At the r2SCAN meta-GGA level, EuSnN2 in P3m1 (+1.6% equibiaxial strain in (0001), other strain components zero) (remark: doubtful: the average over energy may be far from the value at the Fermi level itself, and can even change the other way) shows a near-Fermi-level density of states (DOS, window half-width ≈ 0.2 eV) of 0.661 states/eV per atom. At the DFT (PBE) level, δ-Ni2Al3 shows a near-Fermi-level density of states (DOS, window half-width ≈ 0.2 eV) of 0.269 states/eV per atom. At the DFT-LDA level, LaY in P-6m2 (P = 2 GPa) shows a near-Fermi-level density of states (DOS, window half-width ≈ 0.2 eV) of 1.541 states/eV per atom. According to DFT (PBE), anti-CdI2-type tantalum hemicarbide has a near-Fermi-level density of states (DOS, window half-width ≈ 0.2 eV) of 0.235 states/eV per atom and a Fermi velocity averaged over the Fermi surface of 4.488 10⁵ m/s. At the DFT (PBE) level, Pd2Ni2SiGe3 in Pm (biaxially strained by +1% in the (001) plane) shows a near-Fermi-level density of states (DOS, window half-width ≈ 0.2 eV) of 0.289 states/eV per atom. At the DFT (PBE) level, NbTiSi2 in Cmmm shows a near-Fermi-level density of states (DOS, window half-width ≈ 0.2 eV) of 0.566 states/eV per atom. At the DFT (PBE) level, Hf3ZrTiN5 in Imm2 (+2.25% shear strain between [010] and [100]) shows a near-Fermi-level density of states (DOS, window half-width ≈ 0.2 eV) of 0.347 states/eV per atom, a ΔE vs. the undeformed cell of 2.249 meV/atom and a σ_shear of 2.857 GPa. At the r2SCAN meta-GGA level, HfScAuGa in F-43m shows a near-Fermi-level density of states (DOS, window half-width ≈ 0.2 eV) of 1.165 states/eV per atom and a Fermi velocity averaged over the Fermi surface of 2.334 10⁵ m/s. At the DFT (PBEsol) level, AgIn3 in Cmmm shows a near-Fermi-level density of states (DOS, window half-width ≈ 0.2 eV) of 0.388 states/eV per atom and a Fermi velocity averaged over the Fermi surface of 11.51 10⁵ m/s. According to revPBE, B1 silicon carbide (under uniaxial strain of +3.6% in the [111] direction) has a near-Fermi-level density of states (DOS, window half-width ≈ 0.2 eV) of 0.160 states/eV per atom and a Fermi velocity averaged over the Fermi surface of 5.847 10⁵ m/s. According to DFT (PBEsol), hexagonal nickel selenide in P6_3/mmc (biaxially strained by +2% in the (11-20) plane) has a near-Fermi-level density of states (DOS, window half-width ≈ 0.2 eV) of 0.593 states/eV per atom. According to DFT (PBE), TiBiFe2O6 in R3 (under uniaxial strain of -1.5% in the [0001] direction) (remark: not the ground state) has a near-Fermi-level density of states (DOS, window half-width ≈ 0.2 eV) of 0.527 states/eV per atom, an electron spin polarization in an energy window around EF of -99.99 % and a max. atomic spin moment ms of 4.023 μB.